Simulation summary

## methylated amorphous SiO2 with 2.8 Si-CH3/nm² and 1.4 OH/nm² (model of SiOCH), reaction BuCCH → C6H9* + H* (by C-H scission, opening one of the surface's Si-O bonds; BuCCH = 1-hexyne), at a gas pressure of 10 Pa, in a 1.45 nm² simulation cell
transition-state theory on rev-vdW-DF2//r2SCAN+rVV10 results
remark: this method missed its lab check on sticking probabilities; one patch of a glass that a learned potential made; the product can fall back, so it assumes a further step that takes 1 s; the slab may have a lower form; with estimated vibrations
log10 of the site-normalized net reaction rate in s⁻¹ at 150 °C, with competing channels neglected: -19.8
log10 of the site-normalized net reaction rate in s⁻¹ at 250 °C, with competing channels neglected: -16.2
log10 of the site-normalized net reaction rate in s⁻¹ at 350 °C, with competing channels neglected: -13.8
log10 of the site-normalized net reaction rate in s⁻¹ at 450 °C, with competing channels neglected: -13.2

## alpha-Al2O3 [R-3c, rhombohedral], N_O, neutral spin-1/2 defects at 1×10²⁰ cm⁻³, direction-averaged
PBEsol (partly with r2SCAN force constants) + T-matrix and Boltzmann transport results
remark: the same calculation in r2SCAN missed its lab check; leaves out scattering by the defect's spin or reorientation
lattice thermal conductivity reduction at 300 K: 3.1 %
defect contribution to the thermal resistivity at 300 K: 0.89 m K/kW

## am-InGaZnO4, O atom (bonded to 1 In and 3 Zn; 3.61 Å from the defect) at an O vacancy holding one H (charge -1; as H on metal; the missing O was bonded to 2 Ga and 1 Zn; nearest metals Ga at 1.6 Å, Zn at 1.6 Å, Ga at 1.9 Å, Zn at 3.6 Å and Ga at 3.8 Å)
LAK on r2SCAN geometries results
remark: such values missed their lab check; a learned potential made the glass; metals trap two of the electrons, and in HSE06 such forms are almost never as stable as charge +1; includes a lasting rearrangement of the glass
¹⁷O quadrupole coupling C_Q (eQV_zz/h): 0.73 MHz

## Al1 N1, P_Al, charge +1, spin 1/2, about Cs symmetry, nucleus: Al with 4 N at 1.87 to 1.98 Å, 2.86 Å from the atom with the most spin, mean of 2 alike
r2SCAN on HSE06 geometries results
remark: this charge is never the stable one
²⁷Al CQ: 4.79 MHz
atomic spin population (Voronoi partitioning): 0.045 electrons